DFT results

- gaseous Cu(dmap), dmap: 1-dimethylamino-2-propoxo: PBE0-D3(BJ) d(Cu-O), centre to ligand 1.862 Å, d(Cu-N), centre to ligand 2.059 Å, central Cu atomic charge from intrinsic atomic orbitals 0.64 e, Bader charge of the central Cu atom 0.57 e
- dangling bond of N3≡Si• type near the Si3N4 interface with both polar faces of GaN, 5.1 Å into the amorphous Si3N4 from interface 2, the N face, (000-1), of GaN against Si3N4, total charge 0, reaction: Si• + HF → Si-F + H: r²SCAN+rVV10 (remark: one path at one site in one model; a higher saddle may be missing; more than one step, with one saddle converged; not checked against measurements) transition-state energy relative to the isolated neutral dangling bond and gas-phase HF -0.35 eV
- amorphous In2O3, O atom (bonded to 5 In; 2.95 Å from the defect) at an O vacancy (charge 0; the missing O was bonded to 3 In; nearest metals In at 1.5 Å, In at 1.8 Å, In at 3.0 Å, In at 3.6 Å and In at 3.7 Å): HSE06 on r²SCAN geometries (remark: such values missed their lab check; a learned potential made the glass) ¹⁷O QCC (C_Q) -1.17 MHz
- amorphous In-Ga-Zn-O (In:Ga:Zn = 2:3:1), In atom (neighbours O at 2.10, 2.15, 2.18, 2.18, 2.25 and 2.39 Å; nearest metal Ga at 3.07 Å; 4.1 Å from the defect) at an O vacancy holding one H (charge 0; as H on metal; the missing O was bonded to 1 In and 2 Ga; nearest metals In at 2.0 Å, Zn at 2.2 Å, In at 3.1 Å, Ga at 3.2 Å and Ga at 3.2 Å): HSE06 on r²SCAN geometries (remark: not checked against measurements; a learned potential made the glass; this method's Ga and In couplings were 30 to 70% too small in two measured radicals; the isotropic part lacks core polarization; this form is never the stable one in HSE06) Fermi contact term for ¹¹⁵In 218 MHz, ¹¹⁵In A-tensor principal value (smallest by absolute value) 212 MHz, intermediate-magnitude principal value of the ¹¹⁵In hyperfine tensor 213 MHz, principal value of A(¹¹⁵In) with the largest magnitude 228 MHz
- process RuOF(g) + e⁻ → RuF(g) + O⁺(g) + 2e⁻: CCSD(T)//ωB97X-D3(BJ) (remark: not checked against measurements; a large triples correction; a ground state's spin is unsure) thermochemical threshold at 0 K 18.92 eV
- cubic Cu (space group #225), substitutional Cd on the Cu site at the (111) extrinsic stacking fault: r²SCAN (remark: this method missed its lab check) change in fault energy per 1% of sites, estimated for a dilute random solid solution -2.5 mJ/m²
- the reaction AlCl* → Al* + Cl* on Al-terminated RuAl(100): RPBE//rev-vdW-DF2 (remark: this method puts whole depositions too far uphill) reaction energy for separately adsorbed reactants and products -0.24 eV
- amorphous In-Ga-Zn oxide (In:Ga:Zn = 3:1:1), O atom (bonded to 2 In, 1 Ga and 1 Zn at 1.87 to 2.40 Å), defect-free, quenched sample 1: r²SCAN (remark: such values missed their lab check; a learned potential made the glass) ¹⁷O QCC (C_Q) -3.02 MHz, electric field gradient asymmetry parameter 0.81